Within DFT-LDA, Li6TaNbO8 (space group P-1) (remark: doubtful: it includes the strain energy of another functional's geometry) is found to have a mixing energy relative to Li3TaO4 and Li3NbO4 in the C2/m structure of 0.131 meV atom⁻¹.